First-principles data

HSE06 predicts that orthorhombic Zn$_4$SeTe$_3$ (Pmm2, orthorhombic) has a theoretical widest gap near the Fermi level of 1.995 eV and a theoretical gap between filled and empty levels of 1.995 eV. SevenNet-0 (machine-learned potential) predicts that monoclinic intermetallic Ti$_7$FeCo$_5$ (Cm, monoclinic) has a bulk modulus of 153 GPa.